NaMnSb (space group P4/nmm) was studied in HSE (remark: not the ground state; doubtful), where its calculated band gap equals 0.60 eV. GaAl₂BN₄ (space group I-42m) ((001) biaxial strain, ε = -3%) was studied in HSE, where its calculated band gap equals 4.59 eV. ZnSnTeO₆ (space group P312) was studied in GGA-PBEsol, where its calculated band gap equals 1.24 eV. BeMn₃S₄ (space group Cm) was studied in HSE, where its calculated band gap equals 3.65 eV. Within HSE, In₂Ga₂AlSb₅ (space group R3m) is found to have a calculated band gap of 0.35 eV. VTiCN (space group P4/nmm) was studied in PBEsol+DMFT, where its calculated band gap equals 0.00 eV. In₄BAs₂PSb₂ (space group Cm) ((001) biaxial strain, ε = -2.4%) was studied in HSE, where its calculated band gap equals 0.40 eV. GeSiO4 (space group Cmmm) (at 8 GPa) was studied in mBJ, where its calculated band gap equals 5.34 eV. HfTi₂ (space group P-6m2) was studied in PBEsol+DMFT, where its calculated band gap equals 0.00 eV. Within HSE, zinc oxide (space group P6₃mc) is found to have a calculated band gap of 2.41 eV. As measured, ZnO (wurtzite, P63mc) has a band gap of 3.37 eV (bulk). Within HSE03, PtAs2 (space group Pa-3) is found to have a calculated band gap of 0.47 eV. Experiment gives it a band gap of 0.8 eV (thermal gap). CsKRb₂Mg₄P₄ (space group I4mm) was studied in HSE, where its calculated band gap equals 2.29 eV.